sodium metasilicate (Cmc2<sub>1</sub>) / AM05 / calculated direct band gap: 4.30 eV
Rb2AgVS4 (Fddd), on the r2SCAN+rVV10 structure / LC-ωPBE / calculated direct band gap: 7.27 eV